Simulation summary

- SrCu2GeSe4 in Ama2: r²SCAN shear modulus 25 GPa, Young's modulus 64 GPa